Computed values

HSE06 predicts that NiAs₂O₄ (space group P4₂/mbc) has a calculated smallest direct gap of 4.20 eV.
HSE06 predicts that Pu₃PaNa₃Te₈ (space group R3̄m) has a calculated smallest direct gap of 1.93 eV.
HSE06 gives CoYF₇ (space group P2₁/c) a calculated smallest direct gap of 3.55 eV.
HSE06 predicts that Cs2CrCl4F2 (space group C2/m) has a calculated smallest direct gap of 1.94 eV.
HSE06 gives AuK₂Cs₃As₂ (space group R3̄m) a calculated smallest direct gap of 1.99 eV, a bandgap calculated with spin–orbit coupling (SOC) of 1.60 eV and a calculated lowest direct energy gap with spin–orbit effects of 1.76 eV.
HSE06 predicts that SiAsSe (space group Pnna) has a calculated smallest direct gap of 2.92 eV and a bandgap calculated with spin–orbit coupling (SOC) of 2.74 eV.
HSE06 predicts that C₄H₉NOS₂ (space group P1̄) has a calculated smallest direct gap of 5.71 eV and a bandgap calculated with spin–orbit coupling (SOC) of 5.68 eV.
HSE06 gives MnAgNaTe₂ (space group P3m1) a calculated smallest direct gap of 1.78 eV and a bandgap calculated with spin–orbit coupling (SOC) of 1.62 eV.
HSE06 gives KCsTe₅ (space group Cm) a calculated smallest direct gap of 1.14 eV, a bandgap calculated with spin–orbit coupling (SOC) of 0.78 eV and a calculated lowest direct energy gap with spin–orbit effects of 1.07 eV.
HSE06 predicts that PuY₂Tl₃Te₆ (space group C2/m) has a calculated smallest direct gap of 1.37 eV.
HSE06 gives ordered Hf₀.₅Zr₀.₅O₂ (space group I4₁md) a calculated smallest direct gap of 5.44 eV, a bandgap calculated with spin–orbit coupling (SOC) of 5.44 eV and a calculated lowest direct energy gap with spin–orbit effects of 5.44 eV.
HSE06 gives AgCoPtO4 (space group Imma) a calculated smallest direct gap of 2.57 eV and a bandgap calculated with spin–orbit coupling (SOC) of 2.42 eV.